Simulation summary

Compound	Space group	System	Functional	Remark	Result
one Al atom on free-standing single-layer trigonal-prismatic (1H) MoS2 with one top-face S vacancy, at 6% biaxial tensile strain	-	-	rev-vdW-DF2 on r2SCAN+rVV10 geometries	the same calculation in r2SCAN+rVV10 missed its lab check	binding energy (at its deepest site, against the free atom, positive if bound) 4.07 eV; energy relative to the free atom (at the transition state for passing through) -1.39 eV; energy relative to an adatom on the pristine sheet (at its deepest site) -1.75 eV; energy relative to an adatom on the pristine sheet (at the transition state for passing through) 0.92 eV
Cu	Fm-3m, no. 225	Si-O pair (Si on Cu's site and interstitial O), 108-site supercell, 1.67 Å apart, sharing no host neighbours, O beside 4 Cu	PBEsol on rescaled r2SCAN geometries	not checked against measurements	binding energy (positive if they attract) 0.646 eV
one Sn atom on free-standing monolayer h-BN with a single N vacancy	-	-	RPBE on r2SCAN+rVV10 geometries	the same calculation in r2SCAN+rVV10 missed its lab check	binding energy (at its deepest site, against the free atom, positive if bound) 2.04 eV; energy relative to the free atom (at the transition state for passing through) 3.23 eV; energy relative to an adatom on the pristine sheet (at its deepest site) -2.00 eV; energy relative to an adatom on the pristine sheet (at the transition state for passing through) 3.27 eV
one Cd atom on suspended graphene with a H-saturated double vacancy, each of its 4 edge atoms bearing one H	-	-	r2SCAN+rVV10	this method missed its lab check	binding energy (at its deepest site, against the free atom, positive if bound) 0.21 eV; energy relative to the free atom (at the transition state for passing through) 3.69 eV; energy relative to bulk Cd (at its deepest site) 1.11 eV; energy relative to bulk Cd (at the transition state for passing through) 5.01 eV; energy relative to an adatom on the pristine sheet (at its deepest site) -0.04 eV; energy relative to an adatom on the pristine sheet (at the transition state for passing through) 3.86 eV